Calculated properties

| Crystal | Symmetry | System | Method | Remark | Result | experimental value |
|---|---|---|---|---|---|---|
| monoclinic Cs2NiAuO4 | C2/m, no. 12 | - | r²SCAN+U | the magnetic order is undecided | maximum local moment m_max 0.81 μ_B; saturation magnetisation μ_0M_s 0.06 T; E(lowest non-FM order) − E(FM) 0.0 meV per magnetic atom | - |
| tetragonal CsNa9Lu10O20 | I-4, no. 82 | - | HSE | - | calculated bandgap energy 5.09 eV | - |
| tetragonal BaMnSbF | P4/nmm, no. 129 | - | HSE | - | calculated smallest direct gap 1.54 eV | - |
| tetragonal Zr3Ni2Al9Si2 | I4/mmm, no. 139 | - | r²SCAN | - | ρ 4.42 g/cm^3; energy relative to the most stable decomposition products 42 meV per atom; E_coh per atom 4.80 eV per atom; electronic DOS g(EF) 0.33 per eV per atom | - |
| CsFeO2 | I-42d | - | r²SCAN+rVV10 | - | calculated bandgap energy 2.80 eV | - |
| Ruddlesden–Popper Sr3Ti2O7 | - | - | GGA-PBE | - | ρ 4.94 g/cm^3; energy relative to the most stable decomposition products -2 meV per atom; E_coh per atom 6.19 eV per atom | - |
| rhombohedral Sc2Al2CO4 | R3m, no. 160 | - | r²SCAN+rVV10 | - | magnetization M 0.00 μB/atom | - |
| monoclinic AgPdMoCl6 | C2/m, no. 12 | gap: HSE06, wavelength: 589, thickness: 500 | r²SCAN+U+rVV10 | - | calculated EP at the smallest direct gap 0.00 eV | - |
| stibnite Sb2S3 | - | - | r²SCAN+rVV10 | - | heat of formation -0.32 eV per atom | formation enthalpy -36 kcal/mol (298 K) |
| hexagonal BaAg2C4 | P6/mmm, no. 191 | - | HSE | - | calculated bandgap energy 0.88 eV | - |
| Pb6As2S11 | P-3 | - | r²SCAN | - | ρ 4.95 g/cm^3; energy relative to the most stable decomposition products 131 meV per atom; E_coh per atom 3.24 eV per atom | - |
| AgFe2VO6 | C2 | - | GGA-PBE | - | maximum local moment m_max 3.20 μ_B; saturation magnetisation μ_0M_s 0.00 T; E(lowest non-FM order) − E(FM) -478 meV per magnetic atom | - |
| trigonal Li3BeZn2As3 | P3m1, no. 156 | - | r²SCAN | - | mean atomic volume 16.2 A^3/atom | - |
| cubic Mn2TiGa | Fm-3m, no. 225 | - | r²SCAN | - | modulus of rigidity 56 GPa; elastic modulus (E) 138 GPa | - |
| rhombohedral Mn2FeNbO6 | R3, no. 146 | - | r²SCAN | - | magnetization M 0.00 μB/atom | - |
| rhombohedral Na3AlZrBr10 | R3m, no. 160 | - | r²SCAN | - | heat of formation -1.60 eV per atom | - |